Calculated properties

| compound | symmetry | method | result |
|---|---|---|---|
| Li2MgZrS4 | P2/m | HSE06 | hole mass (harmonic mean over directions) 0.583 m_e |
| Ra2Mg2SbPH2 | Pm | PBEsol | hole mass (harmonic mean over directions) 0.670 m_e; energy of mixing from RaMgPH and RaMgSbH in the P3m1 structure 8.505 meV/atom |